DFT results

Sr,Nb-codoped polar orthorhombic ZrO$_{2}$ (Pca2₁) with 3.12% Sr and 6.25% Nb on the cation sites, stress-free, one quasi-random Zr29Nb2SrO64 cell, uniform polarization reversal with oxygen crossing the cation planes, through Pbcm by PBEsol (remark: not checked against measurements) -> energy barrier to polarisation reversal, ΔE$_{b}$ 124.0 meV per formula unit, ΔE between final and initial polarization states, E$_{final}$ − E$_{initial}$, with dopants kept on their original sites -0.6 meV per formula unit, c-axis spontaneous polarization, half the polarization change on switching 66.1 μC/cm2
gas-phase dissociation Sb(NHMe)3⁻ → Sb(NHMe)2 + NHMe⁻ by ωB97M-V//ωB97X-D3(BJ) (remark: not checked against measurements; the ion is at best metastable) -> dissociation energy D_0 1.82 eV
P63mc AlN containing 3.0×10²¹ cm⁻³ of Se_N substitutional defects (6.25% of N sites), periodic array of neutral dopants, at the undoped r2SCAN lattice, no spin-orbit coupling by LAK on r²SCAN geometries (remark: not checked against measurements) -> calculated forbidden energy gap of the dopant-free host 5.365 eV
InGaZnO$_{4}$ in the amorphous phase, In atom (bonded to 6 O; 3.61 Å from the defect) at an O vacancy holding one H (charge -1; as H on metal; the missing O was bonded to 2 Ga and 1 Zn; nearest metals Ga at 1.4 Å, Zn at 1.9 Å, Ga at 2.3 Å, Ga at 3.0 Å and Zn at 3.4 Å) by r2SCAN (remark: not checked against measurements; a learned potential made the glass; it may ionize in a larger cell; metals trap two of the electrons, and in HSE06 such forms are almost never as stable as charge +1; without the cell's charged background, about 0.2 eV higher per unit of positive charge; with the core hole its sign may differ) -> initial-state indium 1s core-electron binding energy minus its mean value in the film without defects -0.34 eV, initial-state indium 1s core-electron binding energy minus that of the same atom without the defect -0.16 eV
Ni(N,N'-diisopropylacetamidinate)2* → Ni(CH$_{3}$CH(CH$_{3}$)NC(CH$_{3}$)NC(CH$_{3}$)CH$_{3}$)(N,N'-diisopropylacetamidinate)* + H* on Al/Ni-terminated NiAl(110) precovered with 1.8 CH$_{3}$CH(CH$_{2}$)CH$_{3}$ per nm², 1.64 nm² cell, iPr-amd: N,N'-diisopropylacetamidinate by rev-vdW-DF2 -> length of the breaking C-H bond in the transition state 1.78 Å, rigid-slab imaginary frequency at the first-order saddle point, given as a positive number 477 1/cm, net adsorbate charge at the transition state from Bader analysis -0.64 e, zero-point energy correction to the forward activation energy -0.22 eV
a-GaZnO (Ga:Zn = 1:5), O atom (neighbours Zn at 1.96 Å (which has 4 O), Zn at 1.97 Å (4 O), Zn at 2.02 Å (4 O), Zn at 2.07 Å (4 O)), defect-free, quenched sample 4 by r²SCAN ΔSCF (remark: not checked against measurements; a learned potential made the glass) -> O 1s binding energy relative to the average for oxygen in the defect-free film -0.06 eV
Ru(acac)2(CO)2 adsorbed on Ru(10-15) precovered with 4.1 CH3 per nm², 1.69 nm² cell, acac: acetylacetonate by r²SCAN+rVV10//rev-vdW-DF2 (remark: the same calculation in rev-vdW-DF2 missed its lab check on clean surfaces; an adsorbed state may be short-lived) -> change in adsorption energy relative to the clean surface (positive = weaker binding) 1.04 eV
antipolar Pbca phase of HfO$_{2}$ with Gd substituted on 6.25% of the cation sites and 1.56% of the O sites vacant for charge compensation, clamped to the polar phase's (001) plane at -2% biaxial strain, in its own lowest orientation, one quasi-random Hf30Gd2O63 cell by HSE06 on r²SCAN+rVV10 geometries (remark: not checked against measurements; 4f levels left out) -> offset of the highest occupied level from that of the polar Pca2_1 film, aligned at the anions -0.14 eV, conduction-band-minimum shift from the polar Pca21 film's value, anion-aligned 0.50 eV